Crystal & Space group & Case & Method & Remark & Result \\
\hline
LuSi & Cmcm, #63 & (010) top surface, current in that plane and perpendicular to [001], single crystal with fully diffuse surfaces & r2SCAN + a Boltzmann size-effect model & not checked against measurements; its bulk resistivity comes from a calculation that missed its lab check & resistivity of a 5 nm wide square wire at 295 K 168 uOhm cm; resistivity of a 10 nm wide square wire at 295 K 108 uOhm cm; resistivity of a 20 nm wide square wire at 295 K 79.0 uOhm cm \\
NiB & Cmcm, #63 & (111) top surface, current along [1-10], single crystal with fully diffuse surfaces & r2SCAN + a Boltzmann size-effect model & not checked against measurements; its bulk resistivity comes from a calculation that missed its lab check & resistivity of a 5 nm wide square wire at 295 K 37.2 uOhm cm; resistivity of a 10 nm wide square wire at 295 K 23.0 uOhm cm; resistivity of a 20 nm wide square wire at 295 K 16.1 uOhm cm \\
rocksalt NbC & - & (111) top surface, current along [10-1], single crystal with fully diffuse surfaces & r2SCAN + a Boltzmann size-effect model & not checked against measurements; its bulk resistivity comes from a calculation that missed its lab check & resistivity of a 5 nm wide square wire at 295 K 38.9 uOhm cm; resistivity of a 10 nm wide square wire at 295 K 31.3 uOhm cm; resistivity of a 20 nm wide square wire at 295 K 27.8 uOhm cm \\
OsAl & Pm$\bar{3}$m, #221 & (111) top surface, current in that plane and perpendicular to [10-1], single crystal with fully diffuse surfaces & r2SCAN + a Boltzmann size-effect model & not checked against measurements; its bulk resistivity comes from a calculation that missed its lab check & resistivity of a 5 nm wide square wire at 295 K 18.5 uOhm cm; resistivity of a 10 nm wide square wire at 295 K 12.3 uOhm cm; resistivity of a 20 nm wide square wire at 295 K 9.20 uOhm cm \\
Ti5Si3 & P63/mcm & (11-20) top surface, current along [0001], single crystal with fully diffuse surfaces & r2SCAN + a Boltzmann size-effect model & not checked against measurements; its bulk resistivity comes from a calculation that missed its lab check & resistivity of a 5 nm wide square wire at 295 K 43.0 uOhm cm; resistivity of a 10 nm wide square wire at 295 K 36.8 uOhm cm; resistivity of a 20 nm wide square wire at 295 K 33.5 uOhm cm \\
bcc Ta & - & averaged over orientations, single crystal with fully diffuse surfaces & PBEsol + a Boltzmann size-effect model & not checked against measurements & resistivity of a 5 nm wide square wire at 295 K 20.1 uOhm cm; resistivity of a 10 nm wide square wire at 295 K 15.9 uOhm cm; resistivity of a 20 nm wide square wire at 295 K 13.9 uOhm cm; resistivity of a 50 nm wide square wire at 295 K 12.8 uOhm cm \\
Ti3AlC2 & P63/mmc & (10-11) top surface, current in that plane and perpendicular to [-12-10], single crystal with fully diffuse surfaces & r2SCAN + a Boltzmann size-effect model & not checked against measurements; its bulk resistivity comes from a calculation that missed its lab check & resistivity of a 5 nm wide square wire at 295 K 225 uOhm cm; resistivity of a 10 nm wide square wire at 295 K 145 uOhm cm; resistivity of a 20 nm wide square wire at 295 K 104 uOhm cm \\
gamma-TiAl & - & (101) top surface, current along [010], single crystal with fully diffuse surfaces & r2SCAN + a Boltzmann size-effect model & not checked against measurements; its bulk resistivity comes from a calculation that missed its lab check & resistivity of a 5 nm wide square wire at 295 K 27.1 uOhm cm; resistivity of a 10 nm wide square wire at 295 K 20.6 uOhm cm; resistivity of a 20 nm wide square wire at 295 K 17.3 uOhm cm \\